Computed values

Within GFN1-xTB (tight binding), Al substituting for Ge in trigonal GeSi₄C [P3m1, #156] (1 in 4) is found to have a density of states within about 0.4 eV of the Fermi energy of 0.143 states/eV per atom.
The (110) surface of cubic SrF2 [Fm-3m] (10.2 Å film) was studied in HSE06@PBE, where its calculated bandgap energy equals 7.47 eV.
Zn substituting for Ge (site 2 of 2) in α-calcium digermanide (1 in 16) was studied in DFT (PBEsol), where its substitution energy E_sub equals 0.50 eV.
Ti2ReRu [Fm-3m] was studied in PET-OMat-S (machine-learned potential), where its volume equals 14.9 Å³/atom.
trigonal GaIn₂AsSb₂ [P3m1, #156] was studied in DFT (PBEsol), where its polycrystalline shear modulus in the Voigt-Reuss-Hill approximation equals 23.21 GPa, its VRH Young's modulus equals 60.11 GPa, its single-crystal elastic constant C11 equals 82.13 GPa, its single-crystal elastic constant C12 equals 34.33 GPa, its single-crystal elastic constant C13 equals 28.93 GPa and its single-crystal elastic constant C33 equals 90.83 GPa.
Within DFT (PBEsol), an ultrathin sheet of trigonal ZrSeTe [P3m1, #156] (3 layers) is found to have a density of states within about 0.2 eV of the Fermi energy of 0.259 states/eV per atom.
Within DFT (PBEsol), an ultrathin sheet of GaSe (gallium selenide) is found to have an EA of 3.80 eV.
Within DFT (PBE), the hexagonal PbHgTi₄C₂(112̄0) surface [P6̄m2, #187] (7.8 Å film) is found to have a density of states within about 0.2 eV of the Fermi energy of 0.768 states/eV per atom.
monoclinic Nb₃Ta₅C₂N₂ [Pm, #6] was studied in PET-OMat-S (machine-learned potential), where its formation energy from the elements equals -0.72 eV/atom.
B2 MoTa was studied in DFT (PBE), where its volume equals 16.8 Å³/atom.
the tetragonal CuMgO₂(0 0 1) surface [I4₁/amd, #141] (4.5 Å film) was studied in DFT (PBE), where its work function Φ equals 4.72 eV.
An ultrathin sheet of In₂SeS was studied in r2SCAN meta-GGA, where its ionization potential (IP) equals 6.45 eV.